First-principles data

Within RPBE, Al [Fm-3m] (in tension along [210], other stresses relaxed) is found to have a σ_true (tension, ε = 1%) of 0.70 GPa, a σ_true (tension, ε = 2.5%) of 1.67 GPa, a σ_true (tension, ε = 5%) of 3.08 GPa, a σ_true (tension, ε = 7.5%) of 4.10 GPa, a σ_true (tension, ε = 10%) of 4.67 GPa and a σ_true (tension, ε = 12.5%) of 4.94 GPa.
the gas-phase EI fragmentation pathway MnBr(CO)5 + e⁻ → Mn(CO)5 + Br⁺ + 2e⁻ was studied in r2SCAN-D4//ωB97X-D3(BJ) (remark: not checked against measurements; the double hybrid and the other functionals disagree), where its 0 K thermochemical limit for the reaction equals 14.47 eV.
An ordered monolayer of the carboxylic acid C13H10O2 (R-COOH → RCOO* + H*, R = biphenyl-4-yl, H* on a surface anion) on bare α-Al2O3(0001) slab (coverage 3.41 molecules nm⁻², 2 per surface cell) was studied in rev-vdW-DF2 (remark: this kind of calculation missed its lab check; such tilts were far too large), where its tail tilt ⟨θ⟩ from the surface normal equals 34.5 degrees.
Within B2GP-PLYP-D3(BJ)//ωB97X-D3(BJ), the gas-phase ion-pair formation e⁻ + SiF3(OMe) → SiF2(OMe)⁺ + F⁻ + e⁻ (remark: not checked against measurements) is found to have a 0 K thermochemical limit for the reaction of 11.44 eV.
Within r2SCAN+rVV10, (La_Hf, V_O) defect pair at the 180° domain wall parallel to (010) in the polar orthorhombic Pca2₁ phase of HfO2 (wall propagation by O passage through the cation plane, tetragonal mode flipped with zero polar-layer shift (local Pbca stacking), total defect charge +1, sites (0, 0, 0) and (-0.25, -0.25, 0.25) of the nonpolar prototype cell, 3-fold O site, areal pair density 1/(53 Å²)) (remark: not checked against measurements; uncorrected for its images' field, which can attract the wall) is found to have an activation energy for the domain wall to step through the defect (easier direction) of 0.523 eV, an activation energy of the single wall step that crosses the defect, taken in the harder direction of 0.573 eV, an overall activation energy for the domain wall to cross the defect, easier direction of 1.054 eV and a highest overall energy barrier for domain-wall motion past the defect in the harder direction of 1.060 eV.
oxygen vacancy near the a-SiO2/a-InGaZnO4 interface (model 2) (1.8 Å into the amorphous SiO2 from interface 2, total charge 0, reaction: the O vacancy + H2 → 2 H on its cations) was studied in RPBE + transition-state theory with a kT/h prefactor (remark: one path at one site in one model; not checked against measurements), where its log10(k_forward [s⁻¹]), ZPE included, at 125 °C equals -12.0, its log10(k_forward [s⁻¹]), ZPE included, at 400 °C equals -1.6, its log10 of the backward rate constant in s⁻¹, including ZPE correction, at 125 °C equals -5.8 and its log10 of the backward rate constant in s⁻¹, including ZPE correction, at 400 °C equals 2.1.
One CO2 molecule in low-density SiO2 glass (at the bottleneck of one simulation cell, in a ring of 9 Si and 9 O, centered 2.81 Å from the nearest atom of the unperturbed glass, shortest O–O contact 2.72 Å) was studied in r2SCAN+rVV10 (remark: not checked against measurements; the glass is a bond-switching model), where its permeation barrier (highest point on the lowest-barrier path through the glass, relative to the free gas) equals -0.28 eV, its migration barrier from the lowest-energy site to the highest saddle point on the most favorable path through the glass equals 0.19 eV and its ZPE correction to the permeation barrier equals 0.03 eV.
CH2N(C)CHC adsorbed at the Ni-terminated (100) face of δ-Ni2Si, with axes b < a < c was studied in rev-vdW-DF2, where its shortest interfacial C–Si bond, adsorbate C to surface Si equals 1.82 Å, its shortest interfacial C–Ni bond, adsorbate C to surface Ni equals 1.86 Å, its intramolecular C–C bond length of the adsorbed species equals 1.40 Å, its d_max(C-H) within the adsorbate equals 1.10 Å and its d_max(C-N) within the adsorbate equals 1.44 Å.